TaCoAl2 in I4/mmm / LDA (remark: not the ground state) / net magnetic moment μ 0.03 μB/atom
HgBa2Ca2Mn3O8 in P4/mmm, on the lattice of HgBa2Ca2Cu3O8 / LDA / net magnetic moment μ 0.62 μB/atom
PtTe$_{4}$Ti in #10 / vdW-DF-cx / net magnetic moment μ 0.01 μB/atom
CoNiPd in #107 / PBEsol / net magnetic moment μ 0.94 μB/atom
MnPSe$_{3}$ in #12 / PBE / net magnetic moment μ 0.93 μB/atom
FeCoPt in Imm2 / revTPSS / net magnetic moment μ 1.63 μB/atom
CrN in #139, -2.4% uniaxial strain along [110] / LAK / net magnetic moment μ 0.00 μB/atom
Hf$_{2}$NbO$_{8}$Ti in #47, -1.2% biaxial strain in the (100) plane / SCAN / net magnetic moment μ 0.04 μB/atom
Co$_{3}$Si in #194, spins ferromagnetic / PBEsol / net magnetic moment μ 0.72 μB/atom
CoCrNa$_{2}$O$_{4}$ in #15 / r2SCAN / net magnetic moment μ 0.00 μB/atom
Fe$_{11}$O$_{17}$Rb in #160 / PBE+U / net magnetic moment μ 0.17 μB/atom
LiMnPO4 in Pnma, +1.5% uniaxial strain along [001] / PBEsol (remark: not the ground state) / net magnetic moment μ 0.71 μB/atom
Fe$_{2}$GeO$_{4}$ in #227, +2.4% biaxial strain in the (110) plane / r2SCAN / net magnetic moment μ 1.14 μB/atom
Co$_{3}$Cu$_{2}$ in #164, +3.6% uniaxial strain along [0001] / PBEsol / net magnetic moment μ 0.93 μB/atom
Cr$_{2}$LaO$_{6}$Y in #146, +2% uniaxial strain along [0001] / PBEsol / net magnetic moment μ 0.00 μB/atom
FeRhNi2 in Pmm2 / optB86b-vdW / net magnetic moment μ 1.18 μB/atom